DFT results

Q: What does PBE give for NaInPCl [P-6m2]?
A: The density of electronic states g(E) within roughly 0.2 eV on either side of the Fermi level is 1.232 states/eV per atom and the avg. Fermi velocity v_F is 1.921 10⁵ m/s.

Q: What does PET-OMat-S (machine-learned potential) give for SnNiCuAu [No. 25]?
A: The bulk modulus B_0 is 117 GPa.